DFT results

Q: What does r2SCAN give for an In atom (bonded to 6 O; 2.78 Å from the defect) at interstitial H (charge +1; as a hydroxyl; nearest metals In at 2.8 Å, In at 2.8 Å, Ga at 2.8 Å, In at 2.9 Å and Ga at 2.9 Å) in a-InGaZnO₄ at a low density of 4.75 g/cm³ (remark: not checked against measurements; a learned potential made the glass; without the cell's charged background, about 0.2 eV higher per unit of positive charge; with the core hole its sign may differ)?
A: The initial-state In 1s core-level binding energy shift relative to the In average in the defect-free film is -0.22 eV and the initial-state indium 1s core-electron binding energy minus that of the same atom without the defect is 0.37 eV.